[HSE06+SOC] La₃TiAs₅ in P6₃/mcm, no. 193, free holes: thermopower at 300 K for a doping level of 1e+18 cm⁻³ = 9 μV/K, thermopower at 300 K for a doping level of 1e+19 cm⁻³ = 10 μV/K, thermopower at 300 K for a doping level of 1e+20 cm⁻³ = 10 μV/K, thermopower at 300 K for a doping level of 1e+21 cm⁻³ = 4 μV/K
[HSE06+SOC] Y₁₁Nb₃O₂₄ in P1, no. 1, n-type conduction (remark: The electrons are so heavy that they may hop rather than move in bands, which the calculation assumes): thermopower at 300 K for a doping level of 1e+18 cm⁻³ = -694 μV/K, thermopower at 300 K for a doping level of 1e+19 cm⁻³ = -496 μV/K, thermopower at 300 K for a doping level of 1e+20 cm⁻³ = -297 μV/K, thermopower at 300 K for a doping level of 1e+21 cm⁻³ = -87 μV/K
[r²SCAN+SOC] SrSnV₂O₈ in C2/c, no. 15, n-type conduction: thermopower at 300 K for a doping level of 1e+18 cm⁻³ = -714 μV/K, thermopower at 300 K for a doping level of 1e+19 cm⁻³ = -516 μV/K, thermopower at 300 K for a doping level of 1e+20 cm⁻³ = -319 μV/K, thermopower at 300 K for a doping level of 1e+21 cm⁻³ = -132 μV/K
[HSE06+SOC] Ba₂ZnSc(BO₃)₃ in P1̄, no. 2, free holes (remark: The holes are so heavy that they may hop rather than move in bands, which the calculation assumes): thermopower at 300 K for a doping level of 1e+18 cm⁻³ = 756 μV/K, thermopower at 300 K for a doping level of 1e+19 cm⁻³ = 557 μV/K, thermopower at 300 K for a doping level of 1e+20 cm⁻³ = 358 μV/K, thermopower at 300 K for a doping level of 1e+21 cm⁻³ = 156 μV/K
[HSE06+SOC] KB3H8 in P21/m, electrons: thermopower at 300 K for a doping level of 1e+18 cm⁻³ = -636 μV/K, thermopower at 300 K for a doping level of 1e+19 cm⁻³ = -438 μV/K, thermopower at 300 K for a doping level of 1e+20 cm⁻³ = -246 μV/K, thermopower at 300 K for a doping level of 1e+21 cm⁻³ = -93 μV/K
[r²SCAN+SOC] Ba₂PdHfO₆ in Fm3̄m, no. 225, free holes (remark: The undoped crystal's own electrons and holes change the coefficient by 10 μV/K or more up to 10¹⁸ per cm³ at 900 K, and the second set's often at heavier doping and lower temperature too. Those values hang on the gap, and on giving electrons and holes the same relaxation time. r2SCAN usually makes a gap too narrow. HSE06 gives these bands a gap of 2.85 eV): thermopower at 300 K for a doping level of 1e+18 cm⁻³ = 738 μV/K, thermopower at 300 K for a doping level of 1e+19 cm⁻³ = 540 μV/K, thermopower at 300 K for a doping level of 1e+20 cm⁻³ = 344 μV/K, thermopower at 300 K for a doping level of 1e+21 cm⁻³ = 168 μV/K
[r²SCAN+SOC] Si₃As₄ in P4̄3m, no. 215, n-type conduction (remark: The undoped crystal's own electrons and holes change the coefficient by 10 μV/K or more up to 10¹⁸ per cm³ at 600 K and up to 10¹⁹ at 900 K, and the second set's often at heavier doping and lower temperature too. Those values hang on the gap, and on giving electrons and holes the same relaxation time. r2SCAN usually makes a gap too narrow. HSE06 gives these bands a gap of 0.92 eV): thermopower at 300 K for a doping level of 1e+18 cm⁻³ = -452 μV/K, thermopower at 300 K for a doping level of 1e+19 cm⁻³ = -260 μV/K, thermopower at 300 K for a doping level of 1e+20 cm⁻³ = -104 μV/K, thermopower at 300 K for a doping level of 1e+21 cm⁻³ = -26 μV/K
[HSE06+SOC] Ca₄ZnO₅ in I4, no. 79, free holes: thermopower at 300 K for a doping level of 1e+18 cm⁻³ = 797 μV/K, thermopower at 300 K for a doping level of 1e+19 cm⁻³ = 598 μV/K, thermopower at 300 K for a doping level of 1e+20 cm⁻³ = 400 μV/K, thermopower at 300 K for a doping level of 1e+21 cm⁻³ = 200 μV/K
[r²SCAN+SOC] LiMg₂RuH₇ in P6₃/mmc, no. 194, free holes (remark: The holes are so heavy that they may hop rather than move in bands, which the calculation assumes): thermopower at 300 K for a doping level of 1e+18 cm⁻³ = 766 μV/K, thermopower at 300 K for a doping level of 1e+19 cm⁻³ = 567 μV/K, thermopower at 300 K for a doping level of 1e+20 cm⁻³ = 370 μV/K, thermopower at 300 K for a doping level of 1e+21 cm⁻³ = 180 μV/K
[r²SCAN+SOC] AlSb in F-43m, holes: thermopower at 300 K for a doping level of 1e+18 cm⁻³ = 433 μV/K, thermopower at 300 K for a doping level of 1e+19 cm⁻³ = 241 μV/K, thermopower at 300 K for a doping level of 1e+20 cm⁻³ = 90 μV/K, thermopower at 300 K for a doping level of 1e+21 cm⁻³ = 31 μV/K
[HSE06+SOC] C₅H₆BiCl₄N in Cc, no. 9, free holes: thermopower at 300 K for a doping level of 1e+18 cm⁻³ = 583 μV/K, thermopower at 300 K for a doping level of 1e+19 cm⁻³ = 386 μV/K, thermopower at 300 K for a doping level of 1e+20 cm⁻³ = 199 μV/K, thermopower at 300 K for a doping level of 1e+21 cm⁻³ = 73 μV/K
[r²SCAN+SOC] NaHgPO₄ in Cmcm, no. 63, free holes: thermopower at 300 K for a doping level of 1e+18 cm⁻³ = 705 μV/K, thermopower at 300 K for a doping level of 1e+19 cm⁻³ = 507 μV/K, thermopower at 300 K for a doping level of 1e+20 cm⁻³ = 315 μV/K, thermopower at 300 K for a doping level of 1e+21 cm⁻³ = 150 μV/K
[HSE06+SOC] ScNbO₄ in C2/m, no. 12, n-type conduction: thermopower at 300 K for a doping level of 1e+18 cm⁻³ = -508 μV/K, thermopower at 300 K for a doping level of 1e+19 cm⁻³ = -312 μV/K, thermopower at 300 K for a doping level of 1e+20 cm⁻³ = -135 μV/K, thermopower at 300 K for a doping level of 1e+21 cm⁻³ = -40 μV/K
[r²SCAN+SOC] Sr₃Sc₂Bi₄ in C2/m, no. 12, n-type conduction (remark: The undoped crystal's own electrons and holes change the coefficient by 10 μV/K or more up to 10¹⁹ per cm³ at 300 K, up to 10²⁰ at 600 K and up to 10²¹ at 900 K, and the second set's often at heavier doping and lower temperature too. Those values, of which some even have their sign reversed, hang on the gap, and on giving electrons and holes the same relaxation time. r2SCAN usually makes a gap too narrow. HSE06 gives these bands a gap of 0.49 eV): thermopower at 300 K for a doping level of 1e+18 cm⁻³ = -67 μV/K, thermopower at 300 K for a doping level of 1e+19 cm⁻³ = -441 μV/K, thermopower at 300 K for a doping level of 1e+20 cm⁻³ = -271 μV/K, thermopower at 300 K for a doping level of 1e+21 cm⁻³ = -93 μV/K
[HSE06+SOC] Mg4TiN4 in P-1, holes: thermopower at 300 K for a doping level of 1e+18 cm⁻³ = 717 μV/K, thermopower at 300 K for a doping level of 1e+19 cm⁻³ = 518 μV/K, thermopower at 300 K for a doping level of 1e+20 cm⁻³ = 322 μV/K, thermopower at 300 K for a doping level of 1e+21 cm⁻³ = 136 μV/K
[r²SCAN+SOC] KSrNb₂O₆F in Immm, no. 71, free holes: thermopower at 300 K for a doping level of 1e+18 cm⁻³ = 594 μV/K, thermopower at 300 K for a doping level of 1e+19 cm⁻³ = 397 μV/K, thermopower at 300 K for a doping level of 1e+20 cm⁻³ = 206 μV/K, thermopower at 300 K for a doping level of 1e+21 cm⁻³ = 55 μV/K
[HSE06+SOC] CuAu-ordered In₀.₅Al₀.₅As in P4̄m2, no. 115, n-type conduction: thermopower at 300 K for a doping level of 1e+18 cm⁻³ = -204 μV/K, thermopower at 300 K for a doping level of 1e+19 cm⁻³ = -67 μV/K, thermopower at 300 K for a doping level of 1e+20 cm⁻³ = -45 μV/K
[r²SCAN+SOC] rosiaite-type PbSb₂O₆, free holes: thermopower at 300 K for a doping level of 1e+18 cm⁻³ = 510 μV/K, thermopower at 300 K for a doping level of 1e+19 cm⁻³ = 315 μV/K, thermopower at 300 K for a doping level of 1e+20 cm⁻³ = 138 μV/K, thermopower at 300 K for a doping level of 1e+21 cm⁻³ = 46 μV/K
[HSE06+SOC] AgBO₂ in C2/c, no. 15, n-type conduction: thermopower at 300 K for a doping level of 1e+18 cm⁻³ = -474 μV/K, thermopower at 300 K for a doping level of 1e+19 cm⁻³ = -279 μV/K, thermopower at 300 K for a doping level of 1e+20 cm⁻³ = -110 μV/K, thermopower at 300 K for a doping level of 1e+21 cm⁻³ = -28 μV/K
[HSE06+SOC] BaCaMgSbP in Cmc2₁, no. 36, n-type conduction: thermopower at 300 K for a doping level of 1e+18 cm⁻³ = -396 μV/K, thermopower at 300 K for a doping level of 1e+19 cm⁻³ = -206 μV/K, thermopower at 300 K for a doping level of 1e+20 cm⁻³ = -66 μV/K, thermopower at 300 K for a doping level of 1e+21 cm⁻³ = -18 μV/K
[HSE06+SOC] BeP2 in P21/c, electrons: thermopower at 300 K for a doping level of 1e+18 cm⁻³ = -506 μV/K, thermopower at 300 K for a doping level of 1e+19 cm⁻³ = -310 μV/K, thermopower at 300 K for a doping level of 1e+20 cm⁻³ = -134 μV/K, thermopower at 300 K for a doping level of 1e+21 cm⁻³ = -36 μV/K
[HSE06+SOC] Li₃AuS₂ in Ibam, no. 72, n-type conduction: thermopower at 300 K for a doping level of 1e+18 cm⁻³ = -435 μV/K, thermopower at 300 K for a doping level of 1e+19 cm⁻³ = -243 μV/K, thermopower at 300 K for a doping level of 1e+20 cm⁻³ = -87 μV/K, thermopower at 300 K for a doping level of 1e+21 cm⁻³ = -15 μV/K
[r²SCAN+SOC] β-Ga₂Se₃ in Cc, no. 9, free holes: thermopower at 300 K for a doping level of 1e+18 cm⁻³ = 504 μV/K, thermopower at 300 K for a doping level of 1e+19 cm⁻³ = 311 μV/K, thermopower at 300 K for a doping level of 1e+20 cm⁻³ = 149 μV/K, thermopower at 300 K for a doping level of 1e+21 cm⁻³ = 53 μV/K
[r²SCAN+SOC] Ba₅Nb₂O₉(O₂) in C2/c, no. 15, free holes: thermopower at 300 K for a doping level of 1e+18 cm⁻³ = 657 μV/K, thermopower at 300 K for a doping level of 1e+19 cm⁻³ = 459 μV/K, thermopower at 300 K for a doping level of 1e+20 cm⁻³ = 261 μV/K, thermopower at 300 K for a doping level of 1e+21 cm⁻³ = 71 μV/K
[HSE06+SOC] Ge8Te7Se in R3m, electrons: thermopower at 300 K for a doping level of 1e+18 cm⁻³ = -319 μV/K, thermopower at 300 K for a doping level of 1e+19 cm⁻³ = -148 μV/K, thermopower at 300 K for a doping level of 1e+20 cm⁻³ = -79 μV/K, thermopower at 300 K for a doping level of 1e+21 cm⁻³ = -51 μV/K
[r²SCAN+SOC] KAuS in Cmcm, no. 63, n-type conduction: thermopower at 300 K for a doping level of 1e+18 cm⁻³ = -454 μV/K, thermopower at 300 K for a doping level of 1e+19 cm⁻³ = -258 μV/K, thermopower at 300 K for a doping level of 1e+20 cm⁻³ = -90 μV/K, thermopower at 300 K for a doping level of 1e+21 cm⁻³ = -33 μV/K
[r²SCAN+SOC] LiBaB₃S₆ in Cc, no. 9, n-type conduction: thermopower at 300 K for a doping level of 1e+18 cm⁻³ = -663 μV/K, thermopower at 300 K for a doping level of 1e+19 cm⁻³ = -465 μV/K, thermopower at 300 K for a doping level of 1e+20 cm⁻³ = -268 μV/K, thermopower at 300 K for a doping level of 1e+21 cm⁻³ = -78 μV/K
[r²SCAN+SOC] defect chalcopyrite ZnAl₂Te₄, free holes: thermopower at 300 K for a doping level of 1e+18 cm⁻³ = 490 μV/K, thermopower at 300 K for a doping level of 1e+19 cm⁻³ = 300 μV/K, thermopower at 300 K for a doping level of 1e+20 cm⁻³ = 136 μV/K, thermopower at 300 K for a doping level of 1e+21 cm⁻³ = 44 μV/K
[r²SCAN+SOC] Ba₃SrTa₂O₉ in P3̄m1, no. 164, n-type conduction: thermopower at 300 K for a doping level of 1e+18 cm⁻³ = -534 μV/K, thermopower at 300 K for a doping level of 1e+19 cm⁻³ = -343 μV/K, thermopower at 300 K for a doping level of 1e+20 cm⁻³ = -194 μV/K, thermopower at 300 K for a doping level of 1e+21 cm⁻³ = -88 μV/K
[HSE06+SOC] CuCdAlS3 in Cm, holes: thermopower at 300 K for a doping level of 1e+18 cm⁻³ = 598 μV/K, thermopower at 300 K for a doping level of 1e+19 cm⁻³ = 399 μV/K, thermopower at 300 K for a doping level of 1e+20 cm⁻³ = 202 μV/K, thermopower at 300 K for a doping level of 1e+21 cm⁻³ = 41 μV/K
[r²SCAN+SOC] ZnSb2F8 in C2/m, electrons: thermopower at 300 K for a doping level of 1e+18 cm⁻³ = -605 μV/K, thermopower at 300 K for a doping level of 1e+19 cm⁻³ = -408 μV/K, thermopower at 300 K for a doping level of 1e+20 cm⁻³ = -220 μV/K, thermopower at 300 K for a doping level of 1e+21 cm⁻³ = -88 μV/K
[HSE06+SOC] 2H-WTe₂, free holes: thermopower at 300 K for a doping level of 1e+18 cm⁻³ = 470 μV/K, thermopower at 300 K for a doping level of 1e+19 cm⁻³ = 275 μV/K, thermopower at 300 K for a doping level of 1e+20 cm⁻³ = 101 μV/K, thermopower at 300 K for a doping level of 1e+21 cm⁻³ = 27 μV/K